Computed values

ωB97X-D3(BJ) gives gaseous W(CO)4(py)⁻ (doublet, anion of: tetracarbonyl(pyridine)tungsten) a maximum C–W–N valence angle of 137 deg.